L10 CuNi was studied in PET-OMat-S (machine-learned potential) (remark: without LO-TO splitting), where its highest zone-center phonon frequency equals 281 cm-1. Within LDA, NbRe5 (Cmmm) is found to have a density of 18.99 g/cm³, a mean distance to the nearest neighbour of 2.669 Å, a lattice constant a of 3.100 Å, a lattice constant b of 13.16 Å, a lattice constant c of 4.387 Å and a mean distance from the Re site to its 8 nearest neighbours of 2.685 Å.